DFT results

compound	symmetry	theory	density of states within about 0.4 eV of the Fermi energy [states/eV per atom]
Ti₂ZnN	Cmcm	PBEsol	0.544